First-principles data

According to r²SCAN on HSE06 geometries, Br on O's site in bixbyite In2O3 in Ia-3 (charge +2, spin 1/2, about C1 symmetry, nucleus: In with 6 O at 2.11 to 2.27 Å, 2.27 Å from the atom with the most spin) has a ¹¹⁵In nuclear quadrupole coupling constant of 144 MHz and an integrated spin magnetization in the atom's Voronoi volume of -0.005 electrons.